Computed values

An O atom (bonded to 4 Zn; 2.61 Å from the defect) at an O vacancy holding one H (charge +1; as H on metal; the missing O was bonded to 1 In, 1 Ga and 2 Zn; nearest metals Ga at 2.0 Å, Zn at 2.2 Å, Zn at 2.4 Å, In at 3.0 Å and Ga at 3.1 Å) in amorphous InGaZnO₄ was studied in r²SCAN (remark: not checked against measurements; a learned potential made the glass; without the cell's charged background, about 0.2 eV higher per unit of positive charge; with the core hole its sign may differ), where its initial-state O 1s binding-energy shift (relative to its element's mean in the defect-free film) equals 0.30 eV and its initial-state O 1s binding-energy shift (relative to the same atom without the defect) equals 0.20 eV.